With PBEsol, we obtain for NbAlCaSrO6 [F-43m] a conduction-band effective mass of 0.82 m_e.

With r²SCAN, we obtain for ordered Sc0.5Al0.5N [R3m] (under an applied pressure of 16 GPa) (remark: doubtful) a conduction-band effective mass of 1.54 m_e.

With r2SCAN+rVV10, we obtain for the lanthanum scandium indium oxide LaScIn2O6 [R-3] a conduction-band effective mass of 0.41 m_e.

Calculations on Mg2Hg2STe3 [Pmm2] with r2SCAN+D4+SOC yield a conduction-band effective mass of 0.11 m_e.